Calculated properties

* alpha-germanium(II) selenide [Pnma, No. 62], phosphorus-for-selenium substitution (PSe): HSE06 hybrid DFT d_min(P–Ge), q = 0 2.37 Å, P displacement from the ideal lattice site, charge state 0 0.10 Å